DFT results

compound & space group & system & theory & remark & formation energy [eV] \\
\hline
tetragonal Pb₃S₂Se & I4/mmm & neutral Cu at an interstitial site, 30-atom host supercell, chemical potentials taken from the elemental phases & PET-OMat-S (machine-learned potential) & - & 1.03 \\
monoclinic ordered MoS₀.₇₅SeTe₀.₂₅ & Pm & neutral Te antisite on the Se site (site 1 of 4), 24-atom host supercell, chemical potentials taken from the elemental phases & DFT (LDA) & doubtful: it includes the strain energy of another functional's geometry & 0.88 \\
trigonal Mg₆S₂Se₃Te & P3m1 & neutral Se vacancy (site 3 of 3), 48-atom host supercell, chemical potentials taken from the elemental phases & DFT (PBEsol) & - & 3.96 \\
Li16TaNbP8O & R3 & neutral Cu interstitial, 27-atom cell, from the pure elements & DFT (PBE) & doubtful: it includes the strain energy of another functional's geometry & 1.11 \\
brownmillerite barium indate & - & neutral O vacancy (site 1 of 3), 36-atom host supercell, chemical potentials taken from the elemental phases & r2SCAN+D4 & doubtful: it includes the strain energy of another functional's geometry & 3.68 \\
hexagonal zirconium mononitride & P6₃/mmc & neutral Zr vacancy, 36-atom host supercell, Zr-rich regime & PET-OMAD-S (machine-learned potential) & - & 5.22 \\
WMoS3Te & P3m1 & neutral Te-on-S antisite (site 1 of 3), 24-atom cell, from the pure elements & PBE+D3(BJ) & - & 1.25 \\
TiTaN2 & P-3m1 & neutral Ti vacancy, 36-atom cell, from the pure elements & DFT (LDA) & doubtful: it includes the strain energy of another functional's geometry & 3.78 \\
orthorhombic ordered TiSi₀.₅Ge₀.₅ & Pmmm & neutral Si vacancy, 32-atom host supercell, chemical potentials taken from the elemental phases & PET-OMat-S (machine-learned potential) & - & 1.79 \\
cubic lanthanum hexaboride & Pm-3m & neutral interstitial B, 28-atom host supercell, La-rich regime & PET-OMAD-S (machine-learned potential) & - & 3.23 \\
tetragonal Al₄Sr & I4/mmm & neutral Sr vacancy, 25-atom host supercell, Sr-rich regime & PET-OMat-S (machine-learned potential) & - & 2.58 \\
trigonal AlGaInAs₃ & P3m1 & neutral Ga antisite on the Al site, 24-atom host supercell, chemical potentials taken from the elemental phases & PET-MAD-S 1.6 (machine-learned potential) & - & 0.35 \\
Co2Al & P-3m1 & neutral Co vacancy (next to 8 Co), 36-atom cell, Al-rich & DFT (r2SCAN) & doubtful: it includes the strain energy of another functional's geometry & 2.03 \\
trigonal Cd₃SSeTe & P3m1 & neutral S vacancy, 24-atom host supercell, chemical potentials taken from the elemental phases & DFT (r2SCAN) & - & 3.08 \\
In7As6Sb & I-4m2 & neutral In vacancy (site 4 of 4), 28-atom cell, from the pure elements & PBE+D3 & doubtful: it includes the strain energy of another functional's geometry & 2.16 \\
YSc4N5 & I4/mmm & neutral Y vacancy, 50-atom cell, from the pure elements & DFT (LDA) & doubtful: it includes the strain energy of another functional's geometry & 9.46 \\
SnGe2Si5 & R3m & neutral Sn-on-Si antisite (site 1 of 5), 32-atom cell, from the pure elements & DFT (PBE) & - & 0.36 \\
cubic yttrium(III) oxide & - & neutral Y vacancy (site 1 of 2), 40-atom host supercell, O-rich regime & DFT (PBE) & - & 4.63 \\
Ga5AlP3As3 & P1 & neutral P vacancy (site 2 of 3), 36-atom cell, from the pure elements & RPBE & doubtful: it includes the strain energy of another functional's geometry & 2.66 \\
rhombohedral TaZrC₂ & R-3m & neutral Ta vacancy, 28-atom host supercell, chemical potentials taken from the elemental phases & DFT (PBE) & doubtful: it includes the strain energy of another functional's geometry & 6.30 \\
MgZnO2 & P-4m2 & neutral Zn-on-Mg antisite, 32-atom cell, from the pure elements & DFT (PBEsol) & - & 2.34 \\
orthorhombic NiCo₂FeB₄ & Amm2 & neutral B vacancy (next to 2 B, 3 Co, 2 Fe and 2 Ni), 24-atom host supercell, chemical potentials taken from the elemental phases & DFT (PBEsol) & - & 1.40 \\
hexagonal germanium carbide & P-6m2 & neutral C antisite on the Ge site, 36-atom host supercell, Ge-rich regime & DFT (PBE) & doubtful: it includes the strain energy of another functional's geometry & 0.63 \\
Bi4SeTe5 & - & neutral Te vacancy (site 2 of 3) in a sheet, 20-atom cell, from the pure elements & DFT (r2SCAN) & doubtful: it includes the strain energy of another functional's geometry & 1.47 \\
monoclinic ordered In₀.₄Ga₀.₄Al₀.₂P & Cm & neutral P vacancy (next to 2 Ga and 2 In), 30-atom host supercell, chemical potentials taken from the elemental phases & DFT (LDA) & doubtful: it includes the strain energy of another functional's geometry & 2.95 \\
triclinic SnSiGeO₆ & P1 & neutral H at an interstitial site, 27-atom host supercell, chemical potentials taken from the elemental phases & PBE+D3(BJ) & doubtful: it includes the strain energy of another functional's geometry & 0.04 \\
monoclinic Sn₈AuPd & C2 & neutral Sn vacancy (site 1 of 2), 30-atom host supercell, chemical potentials taken from the elemental phases & SevenNet-0 (machine-learned potential) & - & 0.34 \\
tetragonal Sn₃Si₄Ge₇ & I-4m2 & neutral Sn vacancy (site 2 of 2), 28-atom host supercell, chemical potentials taken from the elemental phases & DFT (LDA) & doubtful: it includes the strain energy of another functional's geometry & 3.17 \\
NiB & Cmcm & neutral H interstitial, 24-atom cell, B-rich & DFT (LDA) & doubtful: it includes the strain energy of another functional's geometry & 0.88 \\
tetragonal RuZrSr₂O₆ & I4/m & neutral Sr vacancy, 30-atom host supercell, chemical potentials taken from the elemental phases & DFT (PBEsol) & - & 5.87 \\
trigonal AlGa₂As₂Sb & P3m1 & neutral Al antisite on the As site (next to 4 Ga), 24-atom host supercell, chemical potentials taken from the elemental phases & DFT (PBE) & doubtful & 1.84 \\
graphite (C) & P63/mmc & neutral H interstitial, 48-atom cell, from the pure elements & SevenNet-l3i5 (machine-learned potential) & doubtful: it includes the strain energy of another functional's geometry & 0.99 \\